DFT results

1. ordered Hf$_{0.75}$Ti$_{0.25}$S$_{0.25}$Se$_{1.75}$, 2D sheet, both in-plane lattice constants changed by +4%: GGA-PBEsol mean in-plane stress, positive in tension 2.932 N/m
2. molybdenum trioxide, 2D sheet, both in-plane lattice constants changed by -2%: r²SCAN (remark: doubtful) mean in-plane stress, positive in tension -3.812 N/m